| crystal | system | theory | remark | E_T,vert(+2→+1) − E_V(Al0.25Ga0.75N) [eV] | relaxation energy after the vertical transition from charge +2 to +1 [eV] | E_T,vert(+1→+2) − E_V(Al0.25Ga0.75N) [eV] | relaxation energy after the vertical transition from charge +1 to +2 [eV] | 1D configuration coordinate offset ΔQ, charge states +2/+1 [amu^½ Å] |
|---|---|---|---|---|---|---|---|---|
| V_N near the interfaces of SiO2 on polar-terminated Al0.25Ga0.75N | 5.9 Å inside Al0.25Ga0.75N from its N-polar (000-1) interface with SiO2 (interface 2), bonded to 2 Al and 2 Ga | hybrid DFT (HSE06) | one site in one model; a metastable level; not converged with the cell's size; an unsure charge correction; this method missed its lab check; includes rebonding | 2.19 | 1.13 | -0.24 | 1.31 | 13.5 |